## amorphous multicomponent oxide with In, Ga and Zn cations in a mole ratio of 2:3:1, In atom (bonded to 5 O; 3.53 Å from the defect) at interstitial H (charge -1; as H on metal; nearest metals Ga at 1.7 Å, Zn at 1.7 Å, Ga at 2.5 Å, In at 3.5 Å and In at 3.6 Å)
r2SCAN results
remark: such values missed their lab check, which had only other elements; a learned potential made the glass; usually not the lowest form at this charge; includes a lasting rearrangement of the glass
C_Q(¹¹⁵In): 272 MHz
ηQ: 0.22

## low-density a-InGaZnO₄ (ρ = 4.75 g/cm³), O atom (bonded to 1 In, 1 Ga and 1 Zn; 2.84 Å from the defect) at an O vacancy (charge +2; the missing O was bonded to 2 Ga and 2 Zn; nearest metals Ga at 1.7 Å, Zn at 2.1 Å, Ga at 2.5 Å, Zn at 2.7 Å and Ga at 3.1 Å)
HSE06 on r2SCAN geometries results
remark: such values missed their lab check; a learned potential made the glass; includes a lasting rearrangement of the glass
nuclear quadrupole coupling constant C_Q of ¹⁷O: 4.08 MHz